Calculated properties

cubic Ti<sub>4</sub>Co<sub>16</sub>Cu<sub>3</sub>Ni intermetallic (No. 215) was studied in PET-OMat-S (machine-learned potential), where its bulk modulus equals 163 GPa.